First-principles data

## reaction SiI* → I* + Si* on Si/Ti-terminated C54-TiSi2(131) (axes a < b < c)
r2SCAN+rVV10//rev-vdW-DF2 results
remark: the same calculation in rev-vdW-DF2 missed its lab check; no saddle was found on the path; the top lies below the separated reactants or products
barrier along the proposed path, relative to the adsorbed reactant: -0.01 eV

## TiI4* → TiI3* + I* on Si/Ti-terminated Ti5Si3(0001)
RPBE//rev-vdW-DF2 results
remark: the program warned about an electronic state; it probably has a faster way to split; no saddle, as the path falls straight to the products; further bonds break past the saddle; the top lies below the separated reactants or products
barrier along the proposed path, relative to the adsorbed reactant: -0.04 eV
apparent barrier along the proposed path, referenced to the gas-phase reactant: -1.70 eV

## Ru(dmbd)(CO)<sub>3</sub>* → Ru(CO)<sub>3</sub>* + dmbd* on Ru(0001) + 3.8 CO/nm², 1.59 nm² cell, dmbd: 2,3-dimethylbutadiene
optB88-vdW//rev-vdW-DF2 results
remark: the same calculation in rev-vdW-DF2 missed its lab check on clean surfaces' barriers; a ligand is bound by another atom than usual; an adsorbed state may be short-lived; the barrier may be far too high, as the top wasn't joined to the reactant; no saddle, as the path falls straight to the products
barrier along the proposed path, relative to the adsorbed reactant: 0.74 eV

## H<sub>2</sub>* → 2 H* on Cl-precovered Ir(111) (7.8 Cl/nm²), 1.03 nm² cell
RPBE//rev-vdW-DF2 results
remark: the search may have missed a lower arrangement of the layer; no saddle was found on the path
barrier along the proposed path, relative to the adsorbed reactant: 0.18 eV
E<sub>max</sub>(proposed path) − E(separately adsorbed products): 0.29 eV
apparent barrier along the proposed path, referenced to the gas-phase reactant: 0.26 eV

## the reaction HfCp(NH)Cl3* → Hf(HCl)CpNCl2* on Hf/N-terminated HfN(100)
r2SCAN+rVV10//rev-vdW-DF2 results
remark: the same calculation in rev-vdW-DF2 missed its lab check; probably too high; no saddle, and the path may rise further
barrier along the proposed path, relative to the adsorbed reactant: 3.29 eV

## the reaction Al(CH3)ClI* → Al(CH3)Cl* + I* on Al-terminated D023-ZrAl3(110)
rev-vdW-DF2 results
remark: this method missed its lab check; no saddle, as the path falls straight to the products; the top lies below the separated reactants or products
barrier along the proposed path, relative to the adsorbed reactant: -0.09 eV
apparent barrier along the proposed path, referenced to the gas-phase reactant: -2.10 eV

## reaction Al(C2H5)3* → Al(C2H5)2* + C2H5* on Al-terminated RuAl(100) precovered with 2.5 (EtCp) per nm², 1.61 nm² cell
RPBE//rev-vdW-DF2 results
remark: the barrier may be far too high, as the path may not begin at the reactant's lowest pose; the layer rearranges into a higher form than its reference, and a lower one may exist; the search may have missed a lower arrangement of the layer; no saddle, and the path may rise further; the reactant is unbound in this method, so this means little
barrier along the proposed path, relative to the adsorbed reactant: 1.51 eV

## Al(CH<sub>3</sub>)<sub>2</sub>Cl* → Al(CH<sub>3</sub>)Cl* + CH<sub>3</sub>* on Cl-precovered, Al-terminated Al<sub>3</sub>Ta(110) (8.6 Cl/nm²), 1.4 nm² cell
optB88-vdW//rev-vdW-DF2 results
remark: the same calculation in rev-vdW-DF2 missed its lab check on clean surfaces' barriers; the surface itself rearranges; an adsorbed state may be short-lived; the layer has a lower arrangement that the search missed; may include a further rebuilding of the surface; no saddle, and the path may rise further; the reactant is unbound in this method, so this means little
barrier along the proposed path, relative to the adsorbed reactant: 0.08 eV